Calculated properties

1. NiCoGeSi (110) (P4mm, No. 99), 6.6 Å thick: LDA mean nearest-neighbour (NN) spacing 2.297 Å, film thickness t from the outermost nuclear positions 4.639 Å, minimum interatomic distance 2.188 Å
2. FeB-type TiSi (Pnma), (100) surface, 12.9 Å film: PBEsol mean nearest-neighbour (NN) spacing 2.447 Å, film thickness t from the outermost nuclear positions 11.29 Å, minimum interatomic distance 2.364 Å
3. cubic GaSb (110), 4.3 Å thick: PBEsol mean nearest-neighbour (NN) spacing 2.606 Å, film thickness t from the outermost nuclear positions 2.750 Å, minimum interatomic distance 2.606 Å
4. SnGeSb₂Te₅ (010) (Cm, No. 8), 12.4 Å thick: PBE mean nearest-neighbour (NN) spacing 2.840 Å, film thickness t from the outermost nuclear positions 10.15 Å, minimum interatomic distance 2.768 Å
5. Sn₂HfSTe₅, freestanding sheet: PBEsol mean nearest-neighbour (NN) spacing 2.771 Å, thickness between the outermost atoms 3.949 Å, lattice parameter along the a axis 3.846 Å, length of lattice vector b 21.23 Å, mean Te–neighbor distance (3 nearest neighbors) 2.927 Å
6. rhombohedral Sb (R-3m), (11-20) surface, 8.8 Å film: PBE mean nearest-neighbour (NN) spacing 2.892 Å, film thickness t from the outermost nuclear positions 6.347 Å, minimum interatomic distance 2.871 Å
7. Pd (Fm-3m), (111) surface, 13.4 Å film: PBEsol mean nearest-neighbour (NN) spacing 2.734 Å, film thickness t from the outermost nuclear positions 11.17 Å, minimum interatomic distance 2.731 Å
8. Au5CuSn6 (P-3m1), (10-10) surface, 3.8 Å film: PBE mean nearest-neighbour (NN) spacing 2.734 Å, film thickness t from the outermost nuclear positions 2.097 Å, minimum interatomic distance 2.650 Å